Calculations on near-interface N_Si in the HfO$_{2}$/Si(001) system (8.2 Å into the Si from interface 2, the lower (001) face of Si against HfO2) with TASK (remark: one site in one model; the same calculation in HSE06 missed its lab check) yield an ε(+1/0) − E$_{VBM}$, Si of 0.15 eV and an ε(0/-1) − E$_{VBM}$, Si of 0.80 eV. Calculations on Na on the Al site in corundum (Al$_{2}$O$_{3}$) (net spin 1 μB at charge -1 and 0 μB at charge -2) with HISS (remark: such values missed their lab check) yield a FWHM at 0 K of the luminescence from electron capture by a centre of charge -1 of 0.86 eV. Calculations on the etch step *GaF3 + HCl(g) → *GaF3-Cl + H (on 1 O), where Cl is shared with Ga (HCl splitting its H-Cl bond) on fluorinated β-Ga$_{2}$O$_{3}$(010) (2.9 nm⁻² terminal F, 8.7 nm⁻² bridging F) (1.37 nm² cell) with r2SCAN+rVV10 (remark: the surface is metastable, as it has a lower form) yield a zero-point energy term ΔZPE in the reaction barrier from the adsorbed state of -0.05 eV, a ZPE correction to E$_{TS}$ (referenced to the separated reactants) of 0.01 eV and a vibrational zero-point correction to ΔE$_{ads}$ of the unreacted molecule of 0.06 eV. With r2SCAN, we obtain for F on the N site neighboring Mn on the Ga site in Ga1 N1 (in its lowest form at each charge) (remark: not checked against measurements) a relaxation volume ΔV$_{rel}$ of the +2 charge state, Fermi energy at the valence band edge of 7.6 Å^3, a relaxation volume of the defect with charge +2, electron chemical potential at the CBM of 19.0 Å^3, a strain derivative of the defect formation energy, dE_f/dε, for biaxial tension in the (001) plane, q = +2, E$_{F}$ at the VBM of -272 meV/%, a strain sensitivity of the defect formation energy under [100] uniaxial tensile stress, signed minimum over orientations (q = +2, Fermi level at VBM) of -111 meV/% and a maximum strain derivative of the defect formation energy over orientations, uniaxial tension along [100], charge state +2, Fermi level at the VBM of -82 meV/%. Calculations on the recoil ejection of Cl from the surface of (100) face of Si$_{0.5}$Ge$_{0.5}$, 2×1 reconstructed and covered with one hydrogen per dimer atom, after gaining 3.3 HCl units per square nanometer (kick along the outward normal to the Cl atom, which has 1 Cl-Si bond to the surface and is outermost, 1.22 nm² cell at 0 K) with r2SCAN molecular dynamics (remark: not checked against measurements) yield an estimated final outward KE of escaped Cl$_{3}$Si following a recoil of 4.246 eV of 0.14 eV, an estimated final outward KE of escaped Cl$_{3}$Si following a recoil of 6.171 eV of 0.65 eV and an estimated final outward KE of escaped Cl$_{3}$Si following a recoil of 6.51 eV of 0.69 eV. Calculations on Mg in place of Al paired with O in place of N at the 180° domain wall on (10-10) in wurtzite AlN (the zigzag inversion boundary IDB*, charge 0, defect at (0.333, 0.667, 0) and (-0.333, 0.333, 0) of the non-polar parent's cell, one defect per 185 Å² of wall, wall moving held flat) with LDA on r2SCAN+rVV10 geometries (remark: not checked against measurements) yield an overall barrier to wall passage through the defect, lower-barrier direction of 6.012 eV, an overall energy barrier for the domain wall to pass the defect, harder direction of 6.012 eV and a barrier to domain-wall motion in the defect-free reference, same wall area of 5.791 eV. With r2SCAN on HSE06 geometries, we obtain for vanadium on the Zr site in m-ZrO$_{2}$ (charge 0, spin 1/2, about C1 symmetry, nucleus: O with 1 V at 1.90 Å and 2 Zr at 2.09 to 2.10 Å, 1.9 Å from the atom with the most spin) (remark: in a test radical the isotropic part was over 25% off the all-electron value) an isotropic part of the ¹⁷O hyperfine tensor of 1.73 MHz and an axial component of the ¹⁷O hyperfine tensor, (A∥ − A$_{iso}$)/2 of -4.21 MHz. With r2SCAN, we obtain for an O atom (bonded to 3 In and 1 Zn; 3.87 Å from the defect) at interstitial H (charge -1; as H on metal; nearest metals In at 1.8 Å, Zn at 1.9 Å, In at 2.8 Å, Zn at 2.9 Å and In at 2.9 Å) in amorphous InZnO_x (In/Zn = 5/1) (remark: not checked against measurements; a learned potential made the glass; usually not the lowest form at this charge; without the cell's charged background, about 0.2 eV higher per unit of positive charge; with the core hole its sign may differ) an O 1s XPS binding energy shift (initial-state approximation) referenced to the mean of all O sites in the defect-free film of 0.13 eV and an initial-state ΔBE(O 1s) vs. the same atom without the defect of 0.19 eV. With ωB97M-V//r2SCAN+rVV10, we obtain for the ligand transfer Cl* + Zn(C2H5)2 → C2H5* + ZnCl(C2H5), which hands C2H5 to a top Hf atom (originally bonded to 4 O and 3 Cl) on m-HfO$_{2}$(-111) chlorinated to 9.2 Cl per nm² (1.31 nm² cell) (remark: not checked against measurements; includes the strain of a crowded layer) a ΔE$_{r}$ between separated reactants and separated products, surface in its lowest-lying structure found of 0.36 eV. With transition-state theory with Eckart tunneling on PW6B95-D3(BJ)//ωB97X-D3(BJ), we obtain for the gas-phase ligand-exchange reaction TaHI$_{4}$ + AlH$_{3}$ → TaH$_{2}$I$_{3}$ + AlH$_{2}$I (remark: not checked against measurements; in ωB97M-V at 300 °C it's limited by collisions, so only an upper bound; overstated, as the saddle lies below the reactants) a decadic logarithm of the reaction rate constant in cm³ per molecule per second at 100 °C in the high-pressure limit of -9.4, a decadic logarithm of the reaction rate constant in cm³ per molecule per second at 200 °C in the high-pressure limit of -9.3, a decadic logarithm of the reaction rate constant in cm³ per molecule per second at 300 °C in the high-pressure limit of -9.3 and a decadic logarithm of the reaction rate constant in cm³ per molecule per second at 400 °C in the high-pressure limit of -9.3. Calculations on Cl adatom on Al/Ni-terminated NiAl(110) pre-dosed with CH$_{3}$CH(CH$_{2}$)CH$_{3}$ at 3.2 nm⁻² (0.94 nm² cell) with RPBE//rev-vdW-DF2 (remark: the same calculation in rev-vdW-DF2 missed its lab check on clean surfaces) yield an adsorption energy ΔE$_{ads}$ (exothermic negative) of -2.81 eV and a change in adsorption energy relative to the clean surface (positive = weaker binding) of -0.03 eV. With HSE06-D3(BJ)//r2SCAN+rVV10 with a ωB97M-V cluster correction, we obtain for the reaction N-TaCl4* + N2H4 → N-TaCl3(NHNH2)* + HCl (co-reactant's ligand exchange; following N-H* + TaCl5 → N-TaCl4* + HCl; the grafted Ta is bonded to one N of the surface; one surface proton has also moved) on β-Si$_{3}$N$_{4}$(0001) functionalized with 6.0 NH$_{2}$ and 6.0 NH per square nanometer (1.50 nm² cell) (remark: r2SCAN+rVV10 missed its lab check on barriers; a higher saddle may lie on the way; other bonds change too) a transition-state energy above the adsorbed reactants of 1.42 eV, a ΔE‡ relative to separated reactants of 0.43 eV and a reverse reaction barrier, measured from an intermediate of 0.52 eV.